* carbon-doped cubic BN (space group F-43m), 3.12% B-site substitution, 2.7×10²¹ cm⁻³, periodic doping, neutral charge state, lattice vectors held at pristine r2SCAN values, 3m symmetry at the dopant, SOC off: HSE06 on r2SCAN geometries (remark: not checked against measurements) calculated band gap of the pristine host 5.785 eV, calculated gap between occupied and unoccupied bands of the doped supercell at the sampled k-points 1.628 eV
* gas-phase ion-pair formation e⁻ + YCl3(OMe2) → YCl2(OMe2)⁺ + Cl⁻ + e⁻: CCSD(T)//ωB97X-D3(BJ) (remark: not checked against measurements) thermodynamic threshold energy at 0 K 7.56 eV